Formula & Space group & Case & Method & Remark & Result & measured \\
\hline
alpha-SnO & - & +1.6% biaxial strain in the (001) plane & PBE+D3(BJ) & - & a-axis length 3.899 angstrom; c-axis length 4.693 angstrom; ρ$_{calc}$ 6.271 g cm⁻³; average nearest-neighbour interatomic distance 2.259 angstrom; shortest center-to-vertex distance in the O coordination polyhedron 2.259 angstrom; maximum first-shell O–neighbour separation r$_{max}$ 2.259 angstrom & unstrained SnO (P4/nmm): density = 6.3 g/cm³; unstrained SnO (tetragonal, P4/nmm): a = 3.77 Å \\
CrMoN$_{2}$ & P3m1 & -3% uniaxial strain along [1-100] & PBE & - & D(E) averaged from about 0.4 eV below to about 0.4 eV above E$_{F}$ 0.546 states/eV per atom; energy difference ΔE with respect to the unstrained lattice 12.27 meV per atom; longitudinal stress in uniaxial tension (+) or compression (−) -14.50 GPa & - \\
TiTaCN & P4/mmm & on the lattice of TiHfCN & revPBE & - & D(E) averaged from about 0.2 eV below to about 0.2 eV above E$_{F}$ 0.381 states/eV per atom; average band velocity magnitude at E$_{F}$ 7.390 10⁵ m/s & - \\
Zr2MnCoSe2 & R3m & -3% biaxial strain in the (0001) plane, other dimensions held & PBE & doubtful: the gap is so narrow that the bands may be crossed or inverted & theoretical band gap E$_{g}$ 0.11 eV & - \\
Hg$_{4}$SeTe$_{3}$ & P$\bar{4}$m2 & - & PBEsol & - & C$_{44}$ 19.78 GPa; ν (Hill average) 0.360; longitudinal sound velocity v$_{l}$ (polycrystalline) 2.801 km s⁻¹; v$_{t}$ (polycrystal) 1.312 km s⁻¹; θ$_{D}$^el 136.8 K & - \\
PbZrTe$_{3}$ & P6$_{3}$/mmc & - & r²SCAN & doubtful: it includes the strain energy of another functional's geometry & ΔE$_{f}$ -0.48 eV atom⁻¹ & - \\
LaLuAl$_{2}$O$_{6}$ & R32 & +2.4% biaxial strain in the (0001) plane & PBEsol & - & strain component in the direction normal to (0001) -1.151 % & - \\
C & Fd$\bar{3}$m & - & MACE-MPA-0 (machine-learned potential) & - & shear modulus (VRH average) 401.3 GPa; Young's modulus (Voigt–Reuss–Hill average) 877.0 GPa; C$_{11}$ 738.2 GPa; C$_{12}$ 169.2 GPa; C$_{44}$ 505.3 GPa; ν (Hill average) 0.093 & shear modulus = 511.1 GPa (diamond, single crystal, unrelaxed, resolved on {111}<110> slip system, from measured elastic constants), Young's modulus = 1200 GPa (diamond, 298 K), C11 = 1079 GPa (cubic, single crystal), C12 = 124.8 GPa (diamond, single crystal, 13C isotope (99.2%)), C44 = 578 GPa (diamond, single crystal, 298 K), Poisson's ratio = 0.07 (diamond, CVD) \\
RuCo & R$\bar{3}$m & +1.8% shear strain between [11-20] and [1-100] & WC & not the ground state & magnetic moment 0.41 μB/atom & - \\
Al$_{2}$TaNbN$_{4}$O$_{2}$ & P1 & -1% biaxial strain in the (001) plane & SevenNet-l3i5+D3(BJ) (machine-learned potential) & - & energy difference ΔE with respect to the unstrained lattice 1.345 meV per atom; mean in-plane stress (negative in compression) -1.286 GPa & - \\
ScCu$_{2}$InO$_{4}$ & P$\bar{3}$m1 & - & SevenNet-l3i5+D3(BJ) (machine-learned potential) & - & lowest zone-center optical phonon frequency (negative if imaginary) 42.43 cm-1 & - \\
NbMoRuCo & Pmmm & +2.4% biaxial strain in the (001) plane, other dimensions held & MACE-MPA-0 (machine-learned potential) & - & energy difference ΔE with respect to the unstrained lattice 23.19 meV per atom; mean in-plane stress (negative in compression) 9.963 GPa & - \\